Q: What does OFR2 give for trigonal In3Ag2Co2Sb3 (space group P3m1, No. 156) (at 8 gigapascals)?
A: The cell volume per atom is 19 Å3/atom.

Task: estimate the r²SCAN result for orthorhombic Co5PdAl6 (space group Cmmm, No. 65) (ε_[010] = +1.5%, uniaxial).
Answer: density of states within about 0.4 eV of the Fermi energy 0.379 states/eV per atom, spin polarization near the Fermi level 38.33 % and largest local spin magnetic moment μ_spin 0.703 μ_B

Task: estimate the HSE result for monoclinic As2SO5 (space group Cm, No. 8) (at 5 gigapascals).
Answer: cell volume per atom 13 Å3/atom

Task: estimate the r²SCAN result for orthorhombic WIr (space group Cmmm, No. 65) (+3% shear deformation between [001] and [100]).
Answer: mean nearest-neighbor separation 2.666 angstrom, shortest Ir–neighbor distance in the first coordination shell 2.669 angstrom and longest Ir–X distance (X = first-shell neighbor) 2.802 angstrom

Q: What does GGA-PBEsol give for SrCu6F8 (space group R-3) (+2.25% biaxial strain in the (0001) plane)?
A: The electron band mass is 1.04 m_e.

Q: What does MS-PBEl give for tetragonal ordered Sr0.8Ba0.2S (space group I4/m, No. 87)?
A: The calculated E_gap is 2.9 eV.

Q: What does PET-OMat-S (machine-learned potential) give for Lu2TeS (space group R3m)?
A: The Voigt–Reuss–Hill shear modulus is 44.42 GPa, the E_VRH is 112.9 GPa, the E − E(R-3m) is -23.73 meV/atom, the Hill-averaged Poisson ratio is 0.271, the polycrystalline longitudinal sound velocity is 3.943 km/s and the polycrystalline shear wave velocity is 2.211 km/s.

Task: estimate the GGA-PBEsol result for trigonal Rh3NiGa2 (space group P-3m1, No. 164) (-3% strain along the [1-100] axis, no transverse cell relaxation).
Answer: density of states within about 0.2 eV of the Fermi energy 0.951 states/eV per atom, spin polarization near the Fermi level -16.07 %, largest local spin magnetic moment μ_spin 0.350 μ_B, E(ε) − E(0) 15.12 meV/atom and uniaxial stress (+ tensile, − compressive) -12.54 GPa

Task: estimate the r²SCAN result for trigonal PdAuP2 (space group P-3m1, No. 164) (at 2 gigapascals).
Answer: elastic stiffness c44 -12.73 GPa

Q: What does GGA-PBEsol give for Ag3AlGa2S6 (space group P31m) (P31m order with 67% unlike pairs)?
A: The median photon energy of the optical transitions is 4.448 eV.

Task: estimate the HSE06+D3(BJ) result for trigonal ZrSnPt3Se10 (space group P3m1, No. 156) (under biaxial strain of +0.8% in the (0001) plane).
Answer: cell volume per atom 21 Å3/atom

Task: estimate the DFT-LDA result for orthorhombic AgAlSTe (space group I212121, No. 24) (remark: doubtful: it includes the strain energy of another functional's geometry).
Answer: enthalpy of formation -0.5 eV atom⁻¹